DFT results

[PBEsol on rescaled r2SCAN geometries] Ti (P6_3/mmc), free-standing 0.76 nm thick (10-10) film, 6 atomic planes, both surfaces ending in Ti 0.85 Å above the adjacent plane as cut (remark: this method missed its lab check on elements' work functions; the relaxation wasn't fully converged): work function = 3.91 eV